Q: What does r2SCAN+rVV10 give for LiBiTe2 (space group R-3m) (metal: Li, role: anode)?
A: The mean Li half-cell voltage on discharge to 0.05 V is 1.19 V, the lithium storage capacity with a lower cutoff voltage of 0.05 V is 341 mAh/g and the volumetric change when discharged against lithium to a 0.05 V cut-off is 80 %.

Task: estimate the DFT (r2SCAN) result for the bismuth molybdenum oxide Bi<sub>2</sub>Mo<sub>3</sub>O<sub>12</sub> (space group #14) (metal: Li, role: anode).
Answer: mean Li half-cell voltage on discharge to 0.05 V 1.46 V, lithium storage capacity with a lower cutoff voltage of 0.05 V 896 mAh/g and volumetric change when discharged against lithium to a 0.05 V cut-off 109 %

Q: What does r2SCAN+rVV10 give for Li<sub>2</sub>B<sub>2</sub>Se<sub>5</sub> (space group #15) (metal: Li, role: anode)?
A: The mean Li half-cell voltage on discharge to 0.05 V is 1.62 V, the lithium storage capacity with a lower cutoff voltage of 0.05 V is 641 mAh/g and the volumetric change when discharged against lithium to a 0.05 V cut-off is 88 %.